Task: estimate the r²SCAN and r²SCAN+rVV10 result for Al3AsSe3 (Cm, No. 8).
Answer: total (electronic + ionic) dielectric constant 8.7

Task: estimate the r²SCAN+rVV10 result for α-tin monosulfide (calculated at 300 K).
Answer: frequency at 50% cumulative lattice thermal conductivity 46 cm^-1 and frequency at 90% cumulative lattice thermal conductivity 107 cm^-1

Q: What does HSE06 + SOC give for holes in ZnGaAsS (R3m)?
A: The thermopower S with 1e+18 carriers/cm³ at 300 K is 369 uV/K, the thermopower S with 1e+19 carriers/cm³ at 300 K is 189 uV/K, the thermopower S with 1e+20 carriers/cm³ at 300 K is 84 uV/K and the thermopower S with 1e+21 carriers/cm³ at 300 K is 34 uV/K.

Task: estimate the r²SCAN + SOC result for Sc2O2Se (P63/mmc, No. 194).
Answer: intrinsic carrier density at 900 K 2.5e+16 cm⁻³

Q: What does DFT-r2SCAN give for CuZnP2O7 (P-1, No. 2) (calculated at 600 K)?
A: The cubic anharmonic force as a percentage of the harmonic force at classical thermal displacements is 19, the four-phonon scattering as a percentage of all scattering of heat-carrying phonons is 19 and the percent of lattice heat conduction due to interband phonon tunneling is 26.

Task: estimate the DFT-r2SCAN result for dibismuth trimolybdenum dodecaoxide (C2/c, No. 15).
Answer: ν of the strongest IR band 571 cm^-1, intensity of the strongest IR band 5042 km/mol, summed IR intensity ΣI_IR 20763 km/mol and highest polar LO phonon frequency 964 cm^-1

When CdIn2Se4 (pseudocubic, P-42m) is measured, the band gap is 1.61 eV (300 K, indirect, optical).
Task: estimate the r²SCAN+rVV10 result for cadmium indium selenide (I-42m, No. 121).
Answer: calculated band gap E_g 1.20 eV

Q: What does r²SCAN + SOC give for mobile electrons in strontium niobium oxynitride (Ima2, No. 46) (remark: The undoped crystal's own electrons and holes change the coefficient by 10 μV/K or more up to 10¹⁸ per cm³ at 900 K, and the second set's often at heavier doping and lower temperature too. Those values hang on the gap, and on giving electrons and holes the same relaxation time. r2SCAN usually makes a gap too narrow. HSE06 gives these bands a gap of 1.37 eV)?
A: The thermopower S with 1e+18 carriers/cm³ at 300 K is -470 uV/K, the thermopower S with 1e+19 carriers/cm³ at 300 K is -276 uV/K, the thermopower S with 1e+20 carriers/cm³ at 300 K is -112 uV/K and the thermopower S with 1e+21 carriers/cm³ at 300 K is -29 uV/K.

Q: What does DFT-r2SCAN give for Pr3WO6(BO3) (P63)?
A: The O c-axis RMS displacement at 298 K is 0.089 angstrom and the rms displacement of O perpendicular to c at 298 K is 0.090 angstrom.

Task: estimate the HSE06 + SOC result for p-type carriers in ZnInAlSe4 (I-4, No. 82).
Answer: thermopower S with 1e+18 carriers/cm³ at 900 K 734 uV/K, thermopower S with 1e+19 carriers/cm³ at 900 K 536 uV/K, thermopower S with 1e+20 carriers/cm³ at 900 K 343 uV/K and thermopower S with 1e+21 carriers/cm³ at 900 K 171 uV/K

Q: What does r²SCAN+rVV10 give for CoMnSe2 (P-4m2, No. 115) (calculated at 300 K)?
A: The frequency at 50% cumulative lattice thermal conductivity is 42 cm^-1 and the frequency at 90% cumulative lattice thermal conductivity is 104 cm^-1.

Q: What does DFT-r2SCAN give for NaGaGe2O6 clinopyroxene (calculated at 300 K)?
A: The cubic anharmonic force as a percentage of the harmonic force at classical thermal displacements is 15, the four-phonon scattering as a percentage of all scattering of heat-carrying phonons is 15 and the percent of lattice heat conduction due to interband phonon tunneling is 15.